{"compound": "ScAuS₂", "space_group": "P3m1, no. 156", "method": "PBEsol", "remark": "doubtful", "harmonic average of the effective mass of holes over crystal directions [m_0]": 0.433}
{"compound": "GeC₂O₄", "space_group": "C2/c, no. 15", "method": "r²SCAN+rVV10", "remark": "doubtful", "harmonic average of the effective mass of holes over crystal directions [m_0]": 1.784}
{"compound": "LiAgGa₂S₄", "space_group": "I4̄, no. 82", "method": "AM05", "harmonic average of the effective mass of holes over crystal directions [m_0]": 0.673}
{"compound": "Mg₅NiO₆", "space_group": "C2/m, no. 12", "method": "AK13", "remark": "doubtful", "harmonic average of the effective mass of holes over crystal directions [m_0]": 1.783}